According to RPBE ΔSCF on r2SCAN+rVV10 geometries, a C atom (in C3H8N; bonded to 3 H and N) of reacted Zr(NEtMe)4 (split into C9H24N3Zr (on Mo and O) and C3H8N (on Mo)) on 0.5 ML O(3-fold hollow)/Mo(110)-(2×1) (surface concentration Γ = 0.55 nm⁻²) (remark: not checked against measurements; other products may be lower) has a core-level C 1s binding-energy shift (relative to C bonded to 3 H and N in gaseous Zr(NEtMe)4, a mean over 4 such atoms, after adding the adsorbate-free surface's work function) of -0.82 eV.

According to r2SCAN, an O atom (neighbours Ga at 1.87 Å (which has 5 O), In at 2.09 Å (5 O), In at 2.12 Å (5 O); 2.28 Å from the defect) at an O vacancy (charge +2; the missing O was bonded to 2 In and 2 Ga; nearest metals Ga at 2.0 Å, Ga at 2.1 Å, In at 2.4 Å, In at 2.5 Å and Ga at 3.2 Å) in amorphous In-Ga oxide (In:Ga = 1:1) (remark: not checked against measurements; a learned potential made the glass; without the cell's charged background, about 0.2 eV higher per unit of positive charge; with the core hole its sign may differ) has an O 1s BE shift (initial state only) vs. mean O BE of the defect-free film of -0.14 eV and a defect-induced initial-state shift in the O 1s binding energy of the same atom of 0.58 eV.

According to PBEsol at r2SCAN's lattice, C on Al's site in wurtzite AlN in P63mc (charge +2, Cs symmetry, local vibrational mode: the highest of 3) has a wave number within the harmonic approximation of 1105 cm-1.

According to ωB97M-V//ωB97X-D3(BJ), the product complex of the vapor-phase ligand redistribution MoCl5 + Al(C2H5)3 → Mo(C2H5)Cl4 + Al(C2H5)2Cl (S = 1/2) (remark: not checked against measurements) has an enthalpy minus the summed enthalpies of the isolated reactants, all at 298 K of -197.1 kJ mol⁻¹.

At the transition-state theory on HSE06-D3(BJ)//r2SCAN+rVV10 level, the etch step F2(g) → F (on the site's own Si and its neighbour Si) + F (on the site's own Si), with the surface's Si-Si parted (the first reaction of F2 near the Si-Si back bond of (*Si)(*SiF)SiF2; once the site has reacted with 1 F2) on Si(110) surface with each topmost Si atom bonded to one F atom (cell area 1.25 nm²) (remark: r2SCAN+rVV10 missed its lab check on barriers; another bond may react more easily) shows a log base 10 of the number of barrier crossings per second per open site from the gas at 25 °C and 1 Torr of 0.6, a log base 10 of the number of barrier crossings per second per open site from the gas at 250 °C and 1 Torr of 1.8 and a log base 10 of the number of barrier crossings per second per open site from the gas at 600 °C and 1 Torr of 2.7.

According to r2SCAN+rVV10 on rescaled r2SCAN geometries, P trapped at a vacancy of Al in OsAl in Pm-3m (P next to 8 Os and 6 Al) (remark: not checked against measurements; the lone vacancy reconstructs, with one Os atom moved from its own site to a site of Al) has an interstitial P–vacancy binding energy without zero-point correction (positive = attractive) of 6.72 eV and a vacancy trap binding energy for the phosphorus interstitial (attraction positive, r2SCAN ZPVE included) of 6.77 eV.

At the B3LYP-D4/C-PCM level, the 1st TS of Mo-O scission in MoO3 wet etching (etchant H3PO4, water solvent, cluster model MoO2(OH)-OMoO2OH) (3 further explicit waters, etchant at 1 mol/L, a path on which the metal first binds the new group; at this point: Mo-O forms and H transfer) shows an internuclear distance of the scissile Mo–O bond to the leaving group of 1.987 Å, a magnitude of the imaginary frequency ν‡ of 478 cm-1, a length of the forming Mo–O bond of 2.564 Å and an angle of the bond being formed to the leaving-group bond of 78 deg.

At the rev-vdW-DF2 level, adsorbed RuCl4 on Ru(0001) with preadsorbed Zn at 15.7 atoms/nm² (supercell area of 1.02 nm²) (remark: this method missed its lab check on clean surfaces; it may split as it lands) shows a shift in adsorption energy vs. the clean surface (positive if weaker) of 2.37 eV.

At the TASK level, W on Hf's site near the interface of amorphous HfO2 on monolayer WSe2 (1.8 Å into the amorphous HfO2 from interface 1, at a site bonded to 5 O) (remark: one site in one model; one charge is only metastable; includes a wider rearrangement of the stack; the same calculation in HSE06 missed its lab check) shows an E(+1/0) − E_v, 1L-WSe2 of 1.59 eV.

At the HSE06 on r2SCAN geometries level, a Ga atom (bonded to 4 O at 1.81 to 1.90 Å) (the lower in coupling of 2 such) in a-InGaO (In:Ga = 1:5) (pristine structure from quench run 3) (remark: such values missed their lab check; a learned potential made the glass) shows a ⁷¹Ga quadrupolar coupling constant C_Q of -24.6 MHz.

According to r2SCAN, an O atom (bonded to 1 In, 1 Ga and 2 Zn; 2.54 Å from the defect) at interstitial H (charge +1; as a hydroxyl; nearest metals Ga at 2.4 Å, In at 2.6 Å, In at 2.7 Å, Zn at 2.8 Å and In at 3.0 Å) in amorphous In-Ga-Zn oxide (In:Ga:Zn = 3:1:1) (remark: such values missed their lab check; a learned potential made the glass) has a ¹⁷O quadrupole coupling constant (C_Q) of -1.82 MHz and an EFG asymmetry parameter η of 0.80.

According to harmonic transition-state theory on r2SCAN+rVV10//rev-vdW-DF2, the reaction Sc(N(CH3)2)3* → Sc(N(CH3)2)2* + N(CH3)2* on Al/Sc-terminated Al3Sc(111) precovered with 15.3 Al per nm² (supercell area of 2.03 nm²) (remark: the same calculation in rev-vdW-DF2 missed its lab check on clean surfaces' barriers; the surface itself rearranges; only an estimate, as no saddle converged; may be too fast, as any rise to the separated fragments isn't counted) has a log10 of the reactive sticking coefficient at 300 °C of 0.0.